First-principles data

DFT-HSE06 run on tetragonal SrTiO₃ (I4/mcm), substitutional cobalt on the titanium site, charge -2, spin 3/2, about Ci symmetry, nucleus: Co with 6 O at 2.05 Å, part of the defect and with the most spin (remark: not checked against measurements; some of the distortion may be the host's own) finished: C_Q(⁵⁹Co) = 112 MHz, η_Q = 0.62